Simulation summary

With PET-OMat-S (machine-learned potential), we obtain for Fe8Co2SnSi [I4/mmm] a volume per atom of 12.0 Å^3/atom.
Calculations on LaZn3Al [I4mm] with PET-OMat-S (machine-learned potential) yield a B0 of 67 GPa.
Calculations on LaTi2NiPd [I4mm] with HSE06 yield a B0 of 99 GPa.
With r2SCAN+D3(BJ), we obtain for SrCaBi4O8 [Cm] (+1.2% biaxial strain in the (100) plane) (remark: without LO-TO splitting) a highest optical phonon frequency at Γ of 686 cm⁻¹.